First-principles data

Bi2Mg2Sr (space group P-3m1), uniaxially strained by -1.2% along [11-20]
functional: PBE0@PBE
theoretical smallest direct gap: 1.745 eV

CoRuSi2 (space group P4mm), external pressure of 6 GPa
functional: PBE
lattice parameter along the a axis: 3.051 Å
lattice constant c: 5.166 Å
mass per unit volume: 7.462 g/cm3
average nearest-neighbor distance: 2.319 Å
minimum first-shell distance around Ru: 2.400 Å
distance from ruthenium to the furthest atom in its first coordination sphere: 3.051 Å

Ni3GeSi (space group Cmcm), +1.5% shear strain between [001] and [100]
functional: PBEsol
electronic DOS in a window of about ±0.2 eV centered on the Fermi energy: 0.401 states/eV per atom
E_strain: 0.933 meV/atom
shear stress: 1.653 GPa

SSe4TeZn6 (space group P3m1)
functional: PBEsol
lattice parameter along the a axis: 4.008 Å
lattice constant c: 19.64 Å
mass per unit volume: 5.273 g/cm3
average nearest-neighbor distance: 2.427 Å

CdMgO4Pb2 (space group Pm)
functional: r²SCAN
cell volume per atom: 18 Å³ per atom

Cr3Se4, sheet, -1% uniaxial strain along a shortest lattice vector
functional: PBEsol
magnetization M: 1.4 μB/atom

BiO4V (space group Cmmm)
functional: r²SCAN
ΔHf: -1.8 eV/atom

Se5TaV (space group I4mm), external pressure of 2 GPa
functional: PBEsol
relative volume variation: -4.276 %